## (110)-oriented zinc-blende Si0.5Ge0.5 surface [F-43m], slab thickness 7.8 Å, H-passivated
LDA results
ionization potential (IP): 4.57 eV

## (001)-oriented rock-salt zirconium(III) nitride surface, 6.8-Å-thick slab
r2SCAN results
γ_surf: 1.57 J/m^2

## WMoSe4 [Cc], sheet, 1 layer
SevenNet-l3i5+D3(BJ) (machine-learned potential) results
ΔE_f: -0.53 eV/atom

## (010)-oriented AgCuO2 surface [C2/m], 8.5-Å-thick slab
PBE results
electronic density of states near the Fermi level (within about 0.2 eV): 0.659 states/eV per atom

## CdMgZn4Se6 [P3m1]
LDA results
direction-averaged hole mass m_h (harmonic mean): 0.334 m₀
VRH shear modulus G: 22.73 GPa
Young's modulus (Voigt–Reuss–Hill average): 60.97 GPa
elastic stiffness constant C11: 95.83 GPa
elastic stiffness constant C12: 49.29 GPa
elastic stiffness constant C13: 41.48 GPa

## theta-aluminum(III) oxide, neutral point defect v(Al) (6-fold site), Al-rich case, periodic cell with 30 atoms
PET-OMat-S (machine-learned potential) results
formation energy E_f: 12.27 eV

## (10-11)-oriented hexagonal-diamond germanium surface, slab thickness 10.9 Å, H-passivated
PBE results
surface formation energy with respect to the bulk and H2 molecules: 0.390 J/m^2

## gold diantimonide [Pa-3]
r2SCAN+rVV10 results
electronic density of states near the Fermi level (within about 0.4 eV): 0.389 states/eV per atom

## ordered YInSc2Al0.5Ga1.5N6 [C2]
PBE results
volume: 11.8 Å^3/atom

## 1T-TiSe2 [P-3m1], sheet, 3 layers
r2SCAN+D3(BJ)-ATM results
electron work function: 5.51 eV

## alpha-germanium(II) telluride, neutral point defect v(Te), biaxial ε_∥ = +1% on (0001), 32 atoms/cell
HSE06@PBE results
theoretical widest gap in the density of states around E_F: 0.537 eV
theoretical highest occupied to lowest unoccupied eigenvalue gap: 0.537 eV
observed: undoped GeTe (R3m): optical gap = 0.5 eV

## (001)-oriented Ta2NbC3 surface [I4/mmm], 13.4-Å-thick slab
PBEsol results
electronic density of states near the Fermi level (within about 0.2 eV): 0.292 states/eV per atom

## La2BC3 [Amm2]
r2SCAN results
remark: doubtful: the cell and its end members may not have kept one structure
mixing enthalpy with respect to I4/mmm LaC2 and I4/mmm LaB2: -50.77 meV/atom

## gallium monosulfide [P-6m2], 2D sheet, thickness 1 layer
PBE+D3(BJ) results
direction-averaged hole mass m_h (harmonic mean): 3.357 m₀

## FeCl2 [P42/mnm], (100) surface, 11.9 Å film
PBE results
remark: not the ground state; doubtful
electronic density of states near the Fermi level (within about 0.2 eV): 0.853 states/eV per atom

## nickel gallium oxide [R3m]
PBE results
largest local magnetic moment (spin contribution): 1.481 Bohr magnetons

## TaMoN2 [P63/mmc], neutral point defect v(Ta), 32-site supercell, all Δμ = 0 relative to the elemental phases
PET-OMat-S (machine-learned potential) results
formation energy E_f: 2.92 eV

## ZrSSe, point defect Sb(S) in a sheet, 1 out of 12
PBEsol results
remark: doubtful
energy of substitution: 2.97 eV

## Hf2Pt2S7Se [P1], neutral S vacancy (site 3 of 7), 24-atom cell, from the pure elements
PBE+D3(BJ) results
formation energy E_f: 1.94 eV

## PbSnSe2Te [R3m], sheet, 2 layers
LDA results
remark: doubtful
electron work function: 5.57 eV

## ordered In0.8Ga0.2Sb0.6As0.4 [Cm]
PBEsol+D3(BJ) results
mixing enthalpy with respect to Imm2 In4GaSb5 and Imm2 In4GaAs5: 8.715 meV/atom

## (111)-oriented L12 AuCu3 surface [Pm-3m], 8.6-Å-thick slab
PBEsol results
theoretical bandgap energy: 0.00 eV
observed: bulk AuCu3 (Pm-3m): band gap = 0 eV (a metal, no gap)

## 2H-VS2 [P63/mmc], sheet, 1 layer
vdW-DF results
net magnetic moment μ: 0.33 μB/atom

## boron monophosphide, point defect Ge(B) in a sheet, 1 out of 16
r2SCAN results
remark: doubtful
net spin magnetic moment per cell: 1 Bohr magnetons